Calculated properties

Formula & System & Theory & Remark & Result \\
\hline
amorphous InGaZnO4 (cooled at 270 K/ps) & In atom (bonded to 5 O and 1 H; to 5 O without the defect; 2.10 Å from the defect) at two interstitial H from a split H2 (charge 0; as one H on metal and a hydroxyl; the metals nearest to either H are Zn at 1.7 Å, In at 2.1 Å, Zn at 2.5 Å, Zn at 2.5 Å and In at 2.7 Å) & DFT-r2SCAN & such values missed their lab check, which had only other elements; a learned potential made the glass & quadrupole coupling C_Q of ¹¹⁵In 195 MHz; field-gradient asymmetry η 0.81 \\
In-Zn-O in the amorphous phase (In:Zn at. ratio 1:2) & In atom (bonded to 5 O at 2.08 to 2.29 Å), defect-free, quenched sample 7 & LAK on r2SCAN geometries & such values missed their lab check, which had only other elements; a learned potential made the glass & quadrupole coupling C_Q of ¹¹⁵In 340 MHz \\
In-Ga-O in the amorphous phase (In:Ga at. ratio 3:1) & In atom (bonded to 5 O at 2.08 to 2.17 Å), defect-free, quenched sample 5 & r2SCAN with semicore states & such values missed their lab check, which had only other elements; a learned potential made the glass & quadrupole coupling C_Q of ¹¹⁵In 154 MHz \\
amorphous In-Ga-Zn-O (In:Ga:Zn = 2:1:1) & In atom (with a share of the trapped electrons; neighbours O at 2.11, 2.16, 2.27 and 2.48 Å; nearest metal In at 2.82 Å; 3.01 Å from the defect) at an O vacancy (charge 0; the missing O was bonded to 2 In, 1 Ga and 1 Zn; nearest metals Ga at 2.2 Å, Zn at 2.2 Å, In at 2.3 Å, In at 2.6 Å and In at 3.0 Å) & LAK on r2SCAN geometries & such values missed their lab check, which had only other elements; a learned potential made the glass; includes a lasting rearrangement of the glass & quadrupole coupling C_Q of ¹¹⁵In -376 MHz; field-gradient asymmetry η 0.62 \\
In$_2$O$_3$ in the amorphous phase & In atom (bonded to 5 O; 2.69 Å from the defect) at interstitial H (charge -1; as a hydroxyl; nearest metals In at 2.3 Å, In at 2.7 Å, In at 2.7 Å, In at 2.8 Å and In at 3.1 Å) & HSE06 on r2SCAN geometries & such values missed their lab check, which had only other elements; a learned potential made the glass; it may ionize in a larger cell; metals trap two of the electrons, and in HSE06 such forms are almost never as stable as charge +1; includes a lasting rearrangement of the glass & quadrupole coupling C_Q of ¹¹⁵In 162 MHz \\
amorphous In-Ga oxide (In:Ga = 2:1) & In atom (bonded to 6 O; 3.81 Å from the defect) at an O vacancy (charge 0; the missing O was bonded to 2 In and 1 Ga; nearest metals Ga at 1.6 Å, In at 1.9 Å, In at 2.6 Å, Ga at 3.1 Å and In at 3.6 Å) & DFT-r2SCAN & such values missed their lab check, which had only other elements; a learned potential made the glass; the sign means little, as η is near 1 & quadrupole coupling C_Q of ¹¹⁵In 243 MHz; field-gradient asymmetry η 0.90 \\
amorphous In-Ga-Zn-O (In:Ga:Zn = 5:1:6) & In atom (with a share of the trapped electrons; neighbours O at 2.10, 2.13, 2.22 and 2.27 Å; nearest metal Zn at 2.84 Å; 2.43 Å from the defect) at an O vacancy holding one H (charge -1; as H on metal; the missing O was bonded to 1 In and 2 Zn; nearest metals Zn at 1.9 Å, Zn at 2.0 Å, In at 2.4 Å, In at 2.7 Å and Zn at 2.8 Å) & LAK on r2SCAN geometries & such values missed their lab check, which had only other elements; a learned potential made the glass; metals trap two of the electrons, and in HSE06 such forms are almost never as stable as charge +1 & quadrupole coupling C_Q of ¹¹⁵In 205 MHz; field-gradient asymmetry η 0.38 \\
amorphous In-Ga-Zn-O (In:Ga:Zn = 2:1:2) & In atom (bonded to 5 O; 2.47 Å from the defect) at an O vacancy (charge +2; the missing O was bonded to 2 In, 1 Ga and 1 Zn; nearest metals Ga at 1.6 Å, Zn at 1.9 Å, In at 2.5 Å, In at 2.7 Å and In at 3.3 Å) & HSE06 on r2SCAN geometries & such values missed their lab check, which had only other elements; a learned potential made the glass; includes a lasting rearrangement of the glass & quadrupole coupling C_Q of ¹¹⁵In 144 MHz \\
In-Ga-O in the amorphous phase (In:Ga at. ratio 1:2) & In atom (bonded to 6 O at 2.10 to 2.36 Å), defect-free, quenched sample 6 & r2SCAN with semicore states & such values missed their lab check, which had only other elements; a learned potential made the glass & quadrupole coupling C_Q of ¹¹⁵In 302 MHz \\
amorphous In-Zn oxide (In:Zn = 2:1) & In atom (bonded to 5 O; to 6 O without the defect; 2.68 Å from the defect) at interstitial H (charge -1; as H on metal; nearest metals In at 1.8 Å, Zn at 2.2 Å, Zn at 2.5 Å, In at 2.7 Å and In at 3.0 Å) & LAK on r2SCAN geometries & such values missed their lab check, which had only other elements; a learned potential made the glass; usually not the lowest form at this charge; includes a lasting rearrangement of the glass & quadrupole coupling C_Q of ¹¹⁵In -164 MHz \\
amorphous In-Ga oxide (In:Ga = 1:1) & In atom (bonded to 5 O; to 6 O without the defect; 2.53 Å from the defect) at an O vacancy (charge +2; the missing O was bonded to 3 In and 1 Ga; nearest metals In at 2.4 Å, In at 2.5 Å, Ga at 2.7 Å, In at 2.7 Å and Ga at 3.2 Å) & HSE06 on r2SCAN geometries & such values missed their lab check, which had only other elements; a learned potential made the glass; the structure isn't a minimum in HSE06 & quadrupole coupling C_Q of ¹¹⁵In 292 MHz \\
amorphous In-Ga-Zn-O (In:Ga:Zn = 1:1:2) & In atom (bonded to 6 O; 3.05 Å from the defect) at interstitial H (charge -1; as a hydroxyl; nearest metals Zn at 2.2 Å, In at 2.4 Å, Zn at 2.4 Å, Zn at 2.7 Å and Zn at 3.0 Å) & HSE06 on r2SCAN geometries & such values missed their lab check, which had only other elements; a learned potential made the glass; it may ionize in a larger cell; metals trap two of the electrons, and in HSE06 such forms are almost never as stable as charge +1 & quadrupole coupling C_Q of ¹¹⁵In 152 MHz \\
amorphous In-Ga-Zn-O (In:Ga:Zn = 3:2:1) & In atom (bonded to 6 O at 2.07 to 2.41 Å), defect-free, quenched sample 8 & r2SCAN with semicore states & such values missed their lab check, which had only other elements; a learned potential made the glass; the sign means little, as η is near 1 & quadrupole coupling C_Q of ¹¹⁵In 215 MHz \\
amorphous In-Ga-Zn-O (In:Ga:Zn = 3:1:2) & In atom (bonded to 4 O; to 5 O without the defect; 2.27 Å from the defect) at an O vacancy (charge 0; the missing O was bonded to 3 In; nearest metals In at 1.9 Å, In at 1.9 Å, In at 2.3 Å, Zn at 3.5 Å and Zn at 3.5 Å) & HSE06 on r2SCAN geometries & such values missed their lab check, which had only other elements; a learned potential made the glass & quadrupole coupling C_Q of ¹¹⁵In -178 MHz \\
In-Zn-O in the amorphous phase (In:Zn at. ratio 5:1) & In atom (bonded to 5 O; 2.58 Å from the defect) at interstitial H (charge +1; as a hydroxyl; nearest metals In at 2.6 Å, In at 2.7 Å, In at 2.8 Å, In at 2.9 Å and In at 3.1 Å) & LAK on r2SCAN geometries & such values missed their lab check, which had only other elements; a learned potential made the glass & quadrupole coupling C_Q of ¹¹⁵In -199 MHz \\
amorphous In-Ga-Zn oxide (In:Ga:Zn = 4:2:3) & In atom (bonded to 4 O; to 5 O without the defect; 2.52 Å from the defect) at an O vacancy with one H 2.8 Å away (charge -1; as H on metal; the missing O was bonded to 3 In; the metals nearest to the vacant site are In at 1.9 Å, In at 2.0 Å, In at 2.5 Å, In at 3.1 Å and In at 3.2 Å) & DFT-r2SCAN & such values missed their lab check, which had only other elements; a learned potential made the glass; metals trap two of the electrons, and in HSE06 such forms are almost never as stable as charge +1 & quadrupole coupling C_Q of ¹¹⁵In 255 MHz; field-gradient asymmetry η 0.43 \\
In-Zn-O in the amorphous phase (In:Zn at. ratio 1:1) & In atom (bonded to 6 O; 3.65 Å from the defect) at an O vacancy holding two H (charge +2; as one H on metal and a hydroxyl; the missing O was bonded to 2 In and 2 Zn; nearest metals Zn at 1.9 Å, In at 2.1 Å, Zn at 2.6 Å, In at 3.0 Å and In at 3.6 Å) & HSE06 on r2SCAN geometries & such values missed their lab check, which had only other elements; a learned potential made the glass; the sign means little, as η is near 1 & quadrupole coupling C_Q of ¹¹⁵In 140 MHz \\
amorphous In-Ga-Zn-O (In:Ga:Zn = 1:4:1) & In atom (bonded to 5 O at 2.06 to 2.20 Å), defect-free, quenched sample 3 & r2SCAN with semicore states & such values missed their lab check, which had only other elements; a learned potential made the glass & quadrupole coupling C_Q of ¹¹⁵In 315 MHz \\
amorphous In-Ga-Zn oxide (In:Ga:Zn = 10:1:1) & In atom (neighbours O at 2.07, 2.12, 2.15 and 2.16 Å; H at 1.89 Å; nearest metal In at 3.30 Å; 1.9 Å from the defect) at an O vacancy holding one H (charge -1; as H on metal; the missing O was bonded to 3 In and 1 Ga; nearest metals In at 1.8 Å, Ga at 1.9 Å, In at 2.4 Å, In at 2.8 Å and In at 3.4 Å) & HSE06 on r2SCAN geometries & such values missed their lab check, which had only other elements; a learned potential made the glass; it may ionize in a larger cell; metals trap two of the electrons, and in HSE06 such forms are almost never as stable as charge +1; the sign means little, as η is near 1 & quadrupole coupling C_Q of ¹¹⁵In -241 MHz; field-gradient asymmetry η 0.94 \\
amorphous In-Ga-Zn-O (In:Ga:Zn = 2:3:1) & In atom (bonded to 5 O; 3.10 Å from the defect) at an O vacancy holding one H (charge -1; as H on metal; the missing O was bonded to 1 In, 1 Ga and 1 Zn; nearest metals In at 1.8 Å, Zn at 2.1 Å, Ga at 2.3 Å, In at 3.2 Å and In at 3.3 Å) & DFT-r2SCAN & such values missed their lab check, which had only other elements; a learned potential made the glass; it may ionize in a larger cell; metals trap two of the electrons, and in HSE06 such forms are almost never as stable as charge +1; includes a lasting rearrangement of the glass; the sign means little, as η is near 1 & quadrupole coupling C_Q of ¹¹⁵In -161 MHz; field-gradient asymmetry η 0.94 \\
amorphous In-Ga-Zn oxide (In:Ga:Zn = 4:1:1) & In atom (bonded to 6 O and 1 H; to 6 O without the defect; 2.35 Å from the defect) at interstitial H (charge -1; as H on metal; nearest metals Zn at 1.6 Å, In at 2.4 Å, Ga at 2.9 Å, In at 3.0 Å and In at 3.0 Å) & DFT-r2SCAN & such values missed their lab check, which had only other elements; a learned potential made the glass; usually not the lowest form at this charge & quadrupole coupling C_Q of ¹¹⁵In 261 MHz; field-gradient asymmetry η 0.35 \\
In-Zn-O in the amorphous phase (In:Zn at. ratio 1:3) & In atom (bonded to 5 O; to 6 O without the defect; 2.58 Å from the defect) at an O vacancy with one H 2.1 Å away (charge -1; as H on metal; the missing O was bonded to 2 In and 2 Zn; the metals nearest to the vacant site are Zn at 1.7 Å, In at 2.0 Å, Zn at 2.3 Å, In at 2.6 Å and Zn at 2.6 Å) & HSE06 on r2SCAN geometries & such values missed their lab check, which had only other elements; a learned potential made the glass; it may ionize in a larger cell; metals trap two of the electrons, and in HSE06 such forms are almost never as stable as charge +1 & quadrupole coupling C_Q of ¹¹⁵In 327 MHz \\
amorphous In-Ga-Zn-O (In:Ga:Zn = 2:1:3) & In atom (bonded to 5 O at 2.09 to 2.25 Å), defect-free, quenched sample 6 & LAK on r2SCAN geometries & such values missed their lab check, which had only other elements; a learned potential made the glass & quadrupole coupling C_Q of ¹¹⁵In 119 MHz \\
amorphous In-Ga-Zn oxide (In:Ga:Zn = 1:3:6) & In atom (bonded to 5 O; 3.18 Å from the defect) at interstitial H (charge -1; as a hydroxyl; nearest metals Zn at 2.5 Å, Zn at 2.6 Å, In at 2.7 Å, In at 2.8 Å and In at 3.1 Å) & DFT-r2SCAN & such values missed their lab check, which had only other elements; a learned potential made the glass; metals trap two of the electrons, and in HSE06 such forms are almost never as stable as charge +1 & quadrupole coupling C_Q of ¹¹⁵In 174 MHz; field-gradient asymmetry η 0.85 \\
amorphous In-Ga-Zn-O (In:Ga:Zn = 3:1:1) & In atom (with a share of the trapped electrons; neighbours O at 2.09, 2.14 and 2.15 Å; nearest metal In at 2.89 Å; 2.1 Å from the defect) at an O vacancy holding one H (charge -1; as H on metal; the missing O was bonded to 4 In; nearest metals In at 2.1 Å, In at 2.1 Å, In at 2.5 Å, In at 2.6 Å and In at 2.8 Å) & HSE06 on r2SCAN geometries & such values missed their lab check, which had only other elements; a learned potential made the glass; it may ionize in a larger cell; metals trap two of the electrons, and in HSE06 such forms are almost never as stable as charge +1; the sign means little, as η is near 1 & quadrupole coupling C_Q of ¹¹⁵In -334 MHz; field-gradient asymmetry η 0.94 \\
amorphous In-Zn oxide (In:Zn = 1:5) & In atom (bonded to 5 O; 3.41 Å from the defect) at interstitial H (charge -1; as a hydroxyl; nearest metals Zn at 2.0 Å, Zn at 2.3 Å, Zn at 2.5 Å, Zn at 2.5 Å and Zn at 2.8 Å) & DFT-r2SCAN & such values missed their lab check, which had only other elements; a learned potential made the glass; it may ionize in a larger cell; metals trap two of the electrons, and in HSE06 such forms are almost never as stable as charge +1 & quadrupole coupling C_Q of ¹¹⁵In -125 MHz; field-gradient asymmetry η 0.61 \\